Relaxed structures from a DFT study of Si at the coincidence interface of Mo(110) with two sheets of graphene

They can include metastable forms and reference structures, such as a clean host or a free molecule. Learned potentials proposed many of the starting structures, and made any amorphous part.

A periodic cell (127 Mo and 1 Si atoms), relaxed in r2SCAN+rVV10:
128
Lattice="12.5754 0 0 0 12.5754 0 0 0 12.5754" pbc="T T T"
Si 0 0.001 0
Mo 3.106 0.001 0.001
Mo 6.287 0.001 0
Mo -0.001 3.106 0
Mo 3.145 3.146 -0.001
Mo 6.287 3.143 0
Mo 9.429 3.146 0
Mo 0 6.288 0
Mo 3.142 6.288 -0.001
Mo 6.287 6.288 0
Mo 9.433 6.288 0
Mo 3.146 9.431 -0.001
Mo 6.288 9.434 -0.001
Mo 9.43 9.431 0
Mo 0 9.47 -0.001
Mo 1.575 1.576 1.575
Mo 4.715 1.572 1.57
Mo 7.859 1.571 1.57
Mo 10.999 1.578 1.575
Mo 1.57 4.716 1.569
Mo 4.713 4.715 1.572
Mo 7.861 4.714 1.571
Mo 11.005 4.717 1.57
Mo 1.569 7.861 1.569
Mo 4.713 7.862 1.572
Mo 7.862 7.863 1.571
Mo 11.004 7.861 1.57
Mo 1.577 11.001 1.574
Mo 4.716 11.007 1.569
Mo 7.859 11.005 1.57
Mo 10.998 11 1.577
Mo -0.001 0.001 3.106
Mo 3.145 0.001 3.146
Mo 6.287 0.001 3.141
Mo 9.429 0.001 3.145
Mo -0.001 3.146 3.144
Mo 3.14 3.142 3.14
Mo 6.287 3.142 3.141
Mo 9.434 3.143 3.141
Mo 0 6.289 3.141
Mo 3.141 6.289 3.14
Mo 6.288 6.289 3.147
Mo 9.435 6.289 3.141
Mo 0 9.431 3.145
Mo 3.14 9.435 3.14
Mo 6.287 9.435 3.14
Mo 9.434 9.436 3.141
Mo 1.569 1.571 4.714
Mo 4.713 1.573 4.713
Mo 7.862 1.573 4.713
Mo 11.005 1.571 4.715
Mo 1.571 4.714 4.713
Mo 4.715 4.718 4.716
Mo 7.857 4.718 4.716
Mo 11.003 4.715 4.713
Mo 1.572 7.863 4.713
Mo 4.716 7.859 4.716
Mo 7.859 7.86 4.716
Mo 11.004 7.862 4.713
Mo 1.57 11.006 4.715
Mo 4.713 11.004 4.713
Mo 7.862 11.005 4.713
Mo 11.005 11.006 4.716
Mo 0 0.001 6.287
Mo 3.141 0 6.288
Mo 6.287 0.001 6.287
Mo 9.434 0.001 6.287
Mo 0 3.143 6.287
Mo 3.141 3.142 6.287
Mo 6.287 3.149 6.288
Mo 9.434 3.142 6.288
Mo 0 6.288 6.287
Mo 3.148 6.288 6.287
Mo 6.287 6.288 6.287
Mo 9.427 6.288 6.288
Mo 0 9.434 6.287
Mo 3.141 9.435 6.287
Mo 6.288 9.428 6.287
Mo 9.434 9.435 6.287
Mo 1.57 1.571 7.859
Mo 4.713 1.571 7.861
Mo 7.862 1.573 7.862
Mo 11.005 1.571 7.859
Mo 1.571 4.714 7.862
Mo 4.716 4.716 7.859
Mo 7.858 4.717 7.858
Mo 11.002 4.713 7.862
Mo 1.572 7.862 7.862
Mo 4.717 7.859 7.858
Mo 7.859 7.859 7.859
Mo 11.004 7.862 7.862
Mo 1.57 11.005 7.86
Mo 4.713 11.004 7.862
Mo 7.862 11.004 7.862
Mo 11.005 11.005 7.86
Mo 3.146 0 9.43
Mo 6.288 0 9.434
Mo 9.43 0 9.429
Mo 0 3.145 9.43
Mo 3.141 3.141 9.434
Mo 6.288 3.142 9.434
Mo 9.434 3.141 9.435
Mo -0.001 6.288 9.433
Mo 3.14 6.288 9.434
Mo 6.287 6.288 9.428
Mo 9.434 6.288 9.434
Mo 0 9.431 9.43
Mo 3.141 9.434 9.433
Mo 6.288 9.434 9.434
Mo 9.435 9.435 9.435
Mo 0 0 9.469
Mo 1.576 1.577 10.997
Mo 4.715 1.571 11.005
Mo 7.859 1.57 11.006
Mo 10.998 1.576 11
Mo 1.571 4.716 11.004
Mo 4.713 4.713 11.003
Mo 7.862 4.714 11.003
Mo 11.005 4.716 11.005
Mo 1.569 7.86 11.005
Mo 4.713 7.862 11.003
Mo 7.862 7.861 11.003
Mo 11.005 7.86 11.005
Mo 1.575 10.998 10.999
Mo 4.716 11.005 11.004
Mo 7.86 11.005 11.005
Mo 11 11 10.999
Mo 9.469 0.001 12.574

A periodic cell (128 Mo and 1 Si atoms), relaxed in r2SCAN+rVV10:
129
Lattice="12.5754 0 0 0 12.5754 0 0 0 12.5754" pbc="T T T"
Si 1.573 0 0.002
Mo 3.757 -0.001 -0.001
Mo 6.384 0 0
Mo 9.335 0 0.003
Mo 11.963 0.001 0.004
Mo 3.17 3.151 0.001
Mo 6.305 3.163 0.001
Mo 9.414 3.163 0.002
Mo 12.547 3.153 0.001
Mo 0.001 6.289 0.003
Mo 3.142 6.287 0
Mo 6.288 6.288 0.001
Mo 9.431 6.288 0.002
Mo 3.172 9.423 0.002
Mo 6.306 9.412 0.001
Mo 9.414 9.412 0.002
Mo 12.549 9.425 0.002
Mo 4.785 1.645 1.646
Mo 7.861 1.596 1.598
Mo 10.936 1.647 1.648
Mo 1.574 4.725 1.568
Mo 4.717 4.729 1.576
Mo 7.86 4.727 1.577
Mo 11.004 4.73 1.577
Mo 4.717 7.846 1.576
Mo 7.859 7.849 1.578
Mo 11.004 7.848 1.578
Mo 1.573 7.851 1.569
Mo 4.783 10.93 1.645
Mo 10.937 10.932 1.648
Mo 7.86 10.98 1.598
Mo 1.57 1.656 1.655
Mo 1.573 10.921 1.655
Mo 0.001 6.288 3.149
Mo 3.144 6.288 3.147
Mo 6.287 6.288 3.15
Mo 9.432 6.288 3.149
Mo 3.171 0 3.151
Mo 6.306 0 3.163
Mo 9.414 0.001 3.165
Mo 12.548 0 3.153
Mo 3.152 3.169 3.17
Mo 6.295 3.166 3.166
Mo 9.423 3.167 3.169
Mo 12.565 3.171 3.171
Mo 3.153 9.405 3.171
Mo 6.295 9.411 3.166
Mo 9.423 9.411 3.167
Mo 12.567 9.406 3.171
Mo 1.573 1.569 4.725
Mo 4.717 1.575 4.731
Mo 7.859 1.577 4.728
Mo 11.004 1.575 4.731
Mo 1.572 4.718 4.718
Mo 4.717 4.72 4.721
Mo 7.859 4.72 4.72
Mo 11.003 4.72 4.722
Mo 1.572 7.858 4.718
Mo 4.717 7.856 4.722
Mo 7.859 7.857 4.72
Mo 11.003 7.855 4.722
Mo 1.573 11.007 4.725
Mo 4.716 11 4.73
Mo 7.859 10.999 4.728
Mo 11.004 11.002 4.731
Mo 0.002 0 6.29
Mo 3.142 0 6.288
Mo 6.287 -0.001 6.289
Mo 9.432 0.001 6.29
Mo 0 3.147 6.29
Mo 3.144 3.147 6.289
Mo 6.288 3.148 6.289
Mo 9.431 3.149 6.29
Mo 0.005 6.288 6.29
Mo 3.139 6.287 6.288
Mo 6.283 6.287 6.289
Mo 9.436 6.288 6.289
Mo 0 9.429 6.289
Mo 3.144 9.428 6.288
Mo 6.288 9.427 6.288
Mo 9.432 9.427 6.29
Mo 4.715 1.574 7.847
Mo 7.86 1.576 7.85
Mo 11.003 1.575 7.848
Mo 4.715 11 7.847
Mo 11.003 11.001 7.847
Mo 1.571 1.568 7.853
Mo 1.572 4.717 7.86
Mo 4.716 4.72 7.856
Mo 7.86 4.719 7.859
Mo 11.002 4.719 7.857
Mo 1.572 7.858 7.86
Mo 4.716 7.855 7.856
Mo 7.86 7.856 7.858
Mo 11.002 7.856 7.857
Mo 1.571 11.007 7.854
Mo 7.86 10.999 7.85
Mo 3.171 0 9.425
Mo 6.305 0 9.413
Mo 9.414 0 9.415
Mo 12.548 0.001 9.427
Mo 3.152 3.169 9.407
Mo 6.296 3.165 9.411
Mo 9.424 3.165 9.412
Mo 12.566 3.17 9.408
Mo 0 6.288 9.431
Mo 3.143 6.287 9.429
Mo 6.287 6.287 9.43
Mo 9.432 6.288 9.429
Mo 3.154 9.405 9.407
Mo 6.296 9.409 9.41
Mo 9.424 9.41 9.412
Mo 12.567 9.406 9.408
Mo 4.782 1.644 10.93
Mo 10.936 1.645 10.933
Mo 1.57 1.654 10.924
Mo 1.573 10.92 10.923
Mo 4.783 10.929 10.93
Mo 10.935 10.931 10.933
Mo 7.859 1.596 10.98
Mo 1.571 4.724 11.009
Mo 4.715 4.728 11.001
Mo 7.86 4.726 11
Mo 11.002 4.729 11.002
Mo 4.716 7.846 11.001
Mo 7.859 7.848 11.001
Mo 11.002 7.846 11.002
Mo 1.57 7.85 11.01
Mo 7.859 10.979 10.98

A periodic cell (88 C, 95 Mo and 1 Si atoms), relaxed in r2SCAN+rVV10 with the first 60 atoms held:
184
Lattice="1.8149 10.2666 0 -9.9819 5.1333 0 1.5356 -0.8638 19.158" pbc="T T T"
C -5.473 10.73 13.515
C -4.086 11.024 13.556
C -4.894 8.398 13.664
C -3.52 8.694 13.7
C -5.863 9.403 13.68
C -3.122 10.023 13.72
C -6.438 11.729 13.681
C -6.036 13.057 13.738
C -4.665 13.352 13.743
C -3.699 12.345 13.768
C -5.284 7.086 13.942
C -6.088 4.4 14.004
C 2.191 6.304 14.019
C -2.564 7.698 13.98
C -7.204 9.109 14.049
C -6.99 14.052 14.034
C -4.173 2.376 14.132
C -4.732 4.732 14.127
C -8.411 5.111 14.133
C -7.046 5.419 14.098
C -4.325 6.07 14.054
C -2.96 6.374 14.087
C -6.639 6.76 14.107
C -1.772 10.313 14.091
C 1.794 4.966 14.169
C 1.209 7.289 14.19
C -7.604 7.77 14.231
C -1.184 7.99 14.183
C 1.611 8.627 14.218
C -0.783 9.33 14.216
C 0.599 0.989 14.321
C -1.795 1.696 14.327
C 0.995 2.318 14.279
C -3.769 3.719 14.279
C -2.386 4.034 14.284
C 0.403 4.657 14.289
C -1.989 5.363 14.285
C -0.193 6.996 14.263
C 0.618 9.624 14.3
C -1.373 11.651 14.26
C -0.797 0.695 14.408
C -1.396 3.029 14.396
C 0.005 3.324 14.389
C -0.593 5.658 14.356
Mo -6.158 7.075 16.447
Mo 1.085 1.962 16.542
Mo -7.962 4.524 16.469
Mo -5.227 4.489 16.457
Mo -2.489 4.467 16.54
Mo -3.43 7.044 16.461
Mo 2.043 7.047 16.482
Mo -0.707 7.073 16.534
Mo -7.042 9.609 16.457
Mo -4.327 9.641 16.536
Mo -1.64 9.649 16.503
Mo 1.114 9.608 16.546
Mo -5.235 12.199 16.531
Mo -2.529 12.222 16.48
Mo -1.604 1.899 16.568
Mo 0.206 4.518 16.552
Mo -3.144 2.802 1.747
Mo -0.41 2.798 1.739
Mo -9.489 5.363 1.735
Mo -6.774 5.37 1.73
Mo -4.06 5.371 1.738
Mo -1.316 5.364 1.749
Mo -7.677 7.932 1.728
Mo -4.962 7.939 1.733
Mo -2.231 7.925 1.738
Mo 0.491 7.937 1.743
Mo -8.579 10.504 1.73
Mo -5.866 10.5 1.73
Mo -3.14 10.497 1.742
Mo -0.42 10.5 1.744
Mo -6.768 13.07 1.729
Mo -4.058 13.071 1.737
Mo -1.322 1.52 3.952
Mo -7.683 4.095 3.972
Mo -4.945 4.087 3.971
Mo -2.234 4.094 3.957
Mo 0.493 4.085 3.96
Mo -8.578 6.648 3.954
Mo -5.862 6.656 3.956
Mo -3.13 6.655 3.966
Mo -0.416 6.655 3.972
Mo -6.777 9.22 3.956
Mo -4.037 9.216 3.957
Mo -1.319 9.216 3.965
Mo 1.404 9.216 3.953
Mo -7.685 11.788 3.96
Mo -4.956 11.79 3.95
Mo -2.238 11.792 3.953
Mo -0.399 2.819 6.146
Mo -5.863 10.51 6.135
Mo -0.417 10.483 6.143
Mo 0.462 0.253 6.222
Mo -3.094 2.799 6.211
Mo -6.765 5.373 6.188
Mo -4.048 5.381 6.191
Mo -1.333 5.373 6.215
Mo 1.375 5.372 6.192
Mo -7.684 7.921 6.175
Mo -4.948 7.933 6.155
Mo -2.224 7.925 6.217
Mo 0.498 7.941 6.222
Mo -3.126 10.52 6.162
Mo -6.771 13.078 6.165
Mo -4.034 13.091 6.178
Si -1.324 1.511 8.2
Mo -2.214 4.066 8.303
Mo -5.854 6.64 8.322
Mo -6.769 9.194 8.3
Mo -4.064 9.267 8.299
Mo -7.662 11.729 8.327
Mo -4.957 11.836 8.287
Mo -2.201 11.776 8.338
Mo -7.691 4.116 8.356
Mo -4.915 4.069 8.365
Mo 0.478 4.07 8.388
Mo -8.613 6.66 8.364
Mo -3.109 6.717 8.389
Mo -0.403 6.654 8.425
Mo 1.386 9.213 8.375
Mo -1.309 9.274 8.376
C -6.522 10.42 10.424
C -5.113 10.713 10.423
C -5.925 8.082 10.457
C -4.523 8.381 10.513
C -6.924 9.083 10.537
C -4.119 9.708 10.528
C -4.713 12.044 10.518
C -5.715 13.05 10.495
C -7.136 4.119 10.613
C 1.094 5.973 10.603
C -6.328 6.745 10.586
C -2.727 10.025 10.554
C -7.507 11.428 10.576
C -3.315 12.354 10.605
C -7.111 12.762 10.581
C -5.731 4.411 10.655
C -5.331 5.752 10.652
C 0.135 6.99 10.73
C -3.545 7.369 10.692
C -2.177 7.675 10.719
C -8.313 8.768 10.698
C -1.762 9.018 10.713
C -2.321 11.366 10.735
C -4.742 3.425 10.785
C 0.689 4.629 10.786
C -8.123 5.115 10.794
C -3.944 6.045 10.805
C -7.725 6.45 10.758
C -1.223 6.653 10.833
C 1.908 8.636 10.846
C 1.276 2.303 10.926
C 0.547 8.328 10.854
C -0.412 9.343 10.958
C 2.308 9.955 11.04
C -3.387 3.716 11.124
C -0.653 4.333 11.148
C -2.989 5.046 11.104
C -1.62 5.34 11.123
C -0.997 11.652 11.184
C -0.462 0.676 11.332
C -0.065 2.009 11.306
C -2.427 2.714 11.342
C -0.029 10.646 11.27
C -1.041 3.013 11.379
Mo -6.163 3.217 18.647
Mo -7.046 5.781 18.641
Mo -4.332 5.79 18.638
Mo -5.219 8.355 18.638
Mo 0.214 0.649 18.706
Mo -3.445 3.214 18.68
Mo -0.698 3.22 18.719
Mo 2.05 3.226 18.672
Mo -1.608 5.785 18.703
Mo 1.137 5.793 18.669
Mo -2.513 8.339 18.668
Mo 0.206 8.347 18.681
Mo 2.926 8.356 18.671
Mo -6.142 10.932 18.654
Mo -3.432 10.907 18.664
Mo -0.723 10.905 18.688

A periodic cell (88 C, 95 Mo and 1 Si atoms), relaxed in r2SCAN+rVV10 with the first 60 atoms held:
184
Lattice="1.8149 10.2666 0 -9.9819 5.1333 0 1.5356 -0.8638 19.158" pbc="T T T"
C -5.473 10.73 13.515
C -4.086 11.024 13.556
C -4.894 8.398 13.664
C -3.52 8.694 13.7
C -5.863 9.403 13.68
C -3.122 10.023 13.72
C -6.438 11.729 13.681
C -6.036 13.057 13.738
C -4.665 13.352 13.743
C -3.699 12.345 13.768
C -5.284 7.086 13.942
C -6.088 4.4 14.004
C 2.191 6.304 14.019
C -2.564 7.698 13.98
C -7.204 9.109 14.049
C -6.99 14.052 14.034
C -4.173 2.376 14.132
C -4.732 4.732 14.127
C -8.411 5.111 14.133
C -7.046 5.419 14.098
C -4.325 6.07 14.054
C -2.96 6.374 14.087
C -6.639 6.76 14.107
C -1.772 10.313 14.091
C 1.794 4.966 14.169
C 1.209 7.289 14.19
C -7.604 7.77 14.231
C -1.184 7.99 14.183
C 1.611 8.627 14.218
C -0.783 9.33 14.216
C 0.599 0.989 14.321
C -1.795 1.696 14.327
C 0.995 2.318 14.279
C -3.769 3.719 14.279
C -2.386 4.034 14.284
C 0.403 4.657 14.289
C -1.989 5.363 14.285
C -0.193 6.996 14.263
C 0.618 9.624 14.3
C -1.373 11.651 14.26
C -0.797 0.695 14.408
C -1.396 3.029 14.396
C 0.005 3.324 14.389
C -0.593 5.658 14.356
Mo -6.158 7.075 16.447
Mo 1.085 1.962 16.542
Mo -7.962 4.524 16.469
Mo -5.227 4.489 16.457
Mo -2.489 4.467 16.54
Mo -3.43 7.044 16.461
Mo 2.043 7.047 16.482
Mo -0.707 7.073 16.534
Mo -7.042 9.609 16.457
Mo -4.327 9.641 16.536
Mo -1.64 9.649 16.503
Mo 1.114 9.608 16.546
Mo -5.235 12.199 16.531
Mo -2.529 12.222 16.48
Mo -1.604 1.899 16.568
Mo 0.206 4.518 16.552
Mo -3.144 2.799 1.748
Mo -0.41 2.795 1.738
Mo -9.486 5.364 1.735
Mo -6.782 5.373 1.73
Mo -4.057 5.371 1.739
Mo -1.32 5.366 1.743
Mo -7.673 7.927 1.727
Mo -4.966 7.934 1.73
Mo -2.228 7.925 1.747
Mo 0.494 7.936 1.735
Mo -8.585 10.499 1.737
Mo -5.87 10.499 1.73
Mo -3.146 10.491 1.736
Mo -0.424 10.501 1.75
Mo -6.771 13.065 1.732
Mo -4.054 13.067 1.737
Mo -2.228 4.084 3.949
Mo -1.316 1.509 3.959
Mo -7.682 4.087 3.958
Mo -4.964 4.094 3.951
Mo 0.499 4.079 3.953
Mo -5.861 6.649 3.97
Mo -8.595 6.655 3.975
Mo -3.144 6.654 3.953
Mo -0.415 6.652 3.967
Mo -6.771 9.216 3.954
Mo -4.039 9.217 3.956
Mo -1.319 9.212 3.969
Mo 1.392 9.216 3.966
Mo -7.687 11.789 3.962
Mo -4.952 11.787 3.953
Mo -2.233 11.787 3.96
Mo -3.152 2.795 6.131
Mo -1.316 5.392 6.149
Mo -5.863 10.5 6.136
Mo 0.495 0.225 6.204
Mo -0.451 2.811 6.223
Mo -6.778 5.371 6.189
Mo -4.017 5.356 6.206
Mo 1.387 5.357 6.179
Mo -7.689 7.921 6.188
Mo -4.953 7.931 6.16
Mo -2.231 7.931 6.212
Mo 0.492 7.946 6.229
Mo -3.113 10.508 6.173
Mo -0.398 10.502 6.205
Mo -6.778 13.076 6.162
Mo -4.041 13.093 6.167
Si -2.219 4.091 8.189
Mo -1.333 1.535 8.296
Mo -7.688 4.121 8.336
Mo -4.912 4.087 8.348
Mo -5.849 6.642 8.34
Mo -6.758 9.192 8.3
Mo -4.052 9.286 8.303
Mo -7.656 11.747 8.32
Mo -4.947 11.83 8.287
Mo 0.481 4.096 8.364
Mo -0.439 6.597 8.398
Mo -8.613 6.679 8.393
Mo -3.123 6.656 8.376
Mo -1.336 9.225 8.399
Mo 1.36 9.152 8.403
Mo -2.204 11.814 8.359
C -6.519 10.348 10.443
C -5.111 10.642 10.409
C -5.919 8.012 10.475
C -4.518 8.303 10.519
C -6.92 9.017 10.549
C -4.119 9.635 10.531
C -2.731 9.955 10.525
C -4.708 11.977 10.508
C -5.709 12.979 10.465
C -7.122 4.05 10.583
C -6.315 6.676 10.602
C -7.508 11.354 10.576
C -3.313 12.292 10.62
C -7.107 12.684 10.555
C -5.719 4.343 10.686
C -8.114 5.043 10.724
C -5.321 5.68 10.706
C 1.092 5.902 10.651
C -7.716 6.383 10.711
C -3.546 7.291 10.739
C -8.311 8.707 10.694
C -1.768 8.943 10.677
C -2.326 11.301 10.708
C -4.732 3.359 10.834
C 0.685 4.564 10.824
C 0.13 6.913 10.768
C -2.18 7.599 10.758
C 0.544 8.254 10.794
C 1.907 8.561 10.78
C -0.412 9.278 10.836
C 1.284 2.237 10.88
C -3.943 5.973 10.913
C -1.227 6.586 10.932
C 2.309 9.883 10.933
C -0.021 10.591 11.134
C -0.989 11.598 11.099
C -0.463 0.612 11.208
C -0.066 1.945 11.225
C -3.395 3.654 11.233
C -0.65 4.277 11.227
C -2.996 4.984 11.248
C -1.62 5.284 11.247
C -2.424 2.651 11.349
C -1.038 2.949 11.385
Mo -6.162 3.219 18.648
Mo -7.049 5.779 18.641
Mo -4.329 5.791 18.636
Mo -5.224 8.352 18.642
Mo -6.139 10.932 18.649
Mo 0.215 0.648 18.708
Mo -3.448 3.212 18.681
Mo -0.699 3.217 18.718
Mo 2.051 3.225 18.672
Mo -1.609 5.786 18.699
Mo 1.136 5.792 18.674
Mo -2.511 8.339 18.674
Mo 0.206 8.346 18.676
Mo 2.923 8.355 18.675
Mo -3.436 10.903 18.661
Mo -0.722 10.904 18.686

A periodic cell (88 C, 95 Mo and 1 Si atoms), relaxed in r2SCAN+rVV10 with the first 60 atoms held:
184
Lattice="1.8149 10.2666 0 -9.9819 5.1333 0 1.5356 -0.8638 19.158" pbc="T T T"
C -5.473 10.73 13.515
C -4.086 11.024 13.556
C -4.894 8.398 13.664
C -3.52 8.694 13.7
C -5.863 9.403 13.68
C -3.122 10.023 13.72
C -6.438 11.729 13.681
C -6.036 13.057 13.738
C -4.665 13.352 13.743
C -3.699 12.345 13.768
C -5.284 7.086 13.942
C -6.088 4.4 14.004
C 2.191 6.304 14.019
C -2.564 7.698 13.98
C -7.204 9.109 14.049
C -6.99 14.052 14.034
C -4.173 2.376 14.132
C -4.732 4.732 14.127
C -8.411 5.111 14.133
C -7.046 5.419 14.098
C -4.325 6.07 14.054
C -2.96 6.374 14.087
C -6.639 6.76 14.107
C -1.772 10.313 14.091
C 1.794 4.966 14.169
C 1.209 7.289 14.19
C -7.604 7.77 14.231
C -1.184 7.99 14.183
C 1.611 8.627 14.218
C -0.783 9.33 14.216
C 0.599 0.989 14.321
C -1.795 1.696 14.327
C 0.995 2.318 14.279
C -3.769 3.719 14.279
C -2.386 4.034 14.284
C 0.403 4.657 14.289
C -1.989 5.363 14.285
C -0.193 6.996 14.263
C 0.618 9.624 14.3
C -1.373 11.651 14.26
C -0.797 0.695 14.408
C -1.396 3.029 14.396
C 0.005 3.324 14.389
C -0.593 5.658 14.356
Mo -6.158 7.075 16.447
Mo 1.085 1.962 16.542
Mo -7.962 4.524 16.469
Mo -5.227 4.489 16.457
Mo -2.489 4.467 16.54
Mo -3.43 7.044 16.461
Mo 2.043 7.047 16.482
Mo -0.707 7.073 16.534
Mo -7.042 9.609 16.457
Mo -4.327 9.641 16.536
Mo -1.64 9.649 16.503
Mo 1.114 9.608 16.546
Mo -5.235 12.199 16.531
Mo -2.529 12.222 16.48
Mo -1.604 1.899 16.568
Mo 0.206 4.518 16.552
Mo -3.155 2.804 1.746
Mo -0.415 2.799 1.74
Mo -9.496 5.368 1.732
Mo -6.786 5.376 1.728
Mo -4.063 5.376 1.74
Mo -1.328 5.366 1.738
Mo -7.68 7.938 1.723
Mo -4.966 7.941 1.732
Mo -2.233 7.932 1.744
Mo 0.486 7.937 1.736
Mo -8.588 10.507 1.737
Mo -5.871 10.505 1.726
Mo -3.152 10.502 1.739
Mo -0.428 10.506 1.742
Mo -6.776 13.07 1.729
Mo -4.058 13.07 1.737
Mo -7.68 4.088 3.947
Mo 1.387 9.226 3.94
Mo -7.682 11.789 3.948
Mo -1.337 1.534 3.958
Mo -4.963 4.095 3.957
Mo -2.233 4.095 3.968
Mo 0.479 4.096 3.965
Mo -8.593 6.659 3.954
Mo -5.878 6.658 3.955
Mo -3.139 6.653 3.964
Mo -0.423 6.656 3.966
Mo -6.789 9.223 3.956
Mo -4.056 9.223 3.952
Mo -1.338 9.227 3.953
Mo -4.968 11.795 3.962
Mo -2.23 11.79 3.973
Mo 0.502 0.256 6.131
Mo -4.966 7.945 6.143
Mo 0.47 7.918 6.144
Mo -5.879 10.513 6.148
Mo -3.145 2.831 6.201
Mo -0.439 2.81 6.205
Mo -6.782 5.364 6.174
Mo -4.055 5.375 6.174
Mo -1.34 5.369 6.231
Mo 1.381 5.379 6.203
Mo -7.713 7.939 6.178
Mo -2.239 7.946 6.186
Mo -3.136 10.525 6.174
Mo -0.391 10.5 6.209
Mo -6.806 13.094 6.185
Mo -4.04 13.086 6.178
Si 1.365 9.233 8.162
Mo -1.328 1.509 8.29
Mo -7.722 4.102 8.346
Mo -4.947 4.071 8.34
Mo -5.888 6.638 8.306
Mo -3.164 6.694 8.344
Mo -6.784 9.183 8.306
Mo -1.333 9.216 8.349
Mo -4.076 9.263 8.294
Mo -4.971 11.822 8.301
Mo 0.487 4.108 8.405
Mo -2.204 4.151 8.38
Mo -8.629 6.647 8.374
Mo -0.386 6.719 8.401
Mo -7.696 11.82 8.366
Mo -2.205 11.762 8.37
C -5.798 7.906 10.434
C -4.992 10.534 10.418
C -5.202 5.57 10.531
C -6.203 6.569 10.547
C -4.392 8.2 10.467
C -6.792 8.912 10.544
C -3.992 9.53 10.524
C -6.395 10.244 10.478
C -4.599 11.872 10.528
C -7.014 3.941 10.639
C -5.607 4.231 10.599
C -3.808 5.866 10.645
C -3.407 7.193 10.618
C -8.182 8.592 10.59
C -2.596 9.843 10.585
C -3.199 12.168 10.637
C -5.6 12.872 10.582
C -4.618 3.241 10.735
C 0.828 4.464 10.723
C 1.237 5.811 10.715
C -7.598 6.263 10.691
C -2.028 7.505 10.677
C -7.373 11.255 10.664
C -7.998 4.926 10.833
C -1.074 6.493 10.83
C -8.582 7.252 10.794
C -1.614 8.847 10.756
C -2.209 11.183 10.776
C -6.984 12.581 10.78
C -2.846 4.857 10.897
C -1.483 5.161 10.947
C 0.288 6.825 10.906
C -3.252 3.534 11.006
C -0.523 4.145 10.974
C -0.281 9.142 11.144
C 0.057 1.824 11.166
C -2.293 2.537 11.248
C -0.913 2.829 11.232
C 0.687 8.133 11.177
C 2.056 8.434 11.153
C 2.456 9.759 11.192
C -0.867 11.472 11.158
C -0.328 0.495 11.335
C 0.103 10.466 11.315
Mo -6.163 3.219 18.647
Mo -7.05 5.782 18.639
Mo -4.331 5.794 18.634
Mo -5.225 8.357 18.642
Mo -6.143 10.932 18.65
Mo 0.21 0.653 18.707
Mo -3.449 3.215 18.679
Mo -0.7 3.221 18.722
Mo 2.046 3.228 18.666
Mo -1.613 5.787 18.696
Mo 1.132 5.795 18.673
Mo -2.513 8.342 18.671
Mo 0.202 8.349 18.681
Mo 2.922 8.358 18.67
Mo -3.437 10.907 18.662
Mo -0.724 10.908 18.688
